Calculated properties

Q: What does ωB97M-V/SMD//B3LYP-D4 give for the second intermediate in the aqueous oxidation of the Ge-Ge bond of GeF3-GeH3 (a cluster model of germanium) by H2O2 (3 further explicit waters, etchant at 1 mol/L, multistep oxidation; at this point: with the bond broken and nothing in its place)?
A: The IAO charge on the central Ge atom is 1.01 e and the net atomic charge of the leaving Ge from IAO population analysis is 0.80 e.